## Ta_2 on bare Ge(100)-p(2×2) with tilted (buckled) dimers, putative global minimum, including any reaction with the surface
r²SCAN+rVV10 results
remark: an atom lies within the surface; the lowest form lies wholly beneath the top layer; it reacts with the surface, and a lower structure may well be missing
closest Ta···Ta contact within the cluster: 3.48 Å
net Hirshfeld spin moment of the cluster: 0.1 μ_B
E_adh (vs. isolated cluster at its as-adsorbed geometry, positive if bound): 13.00 eV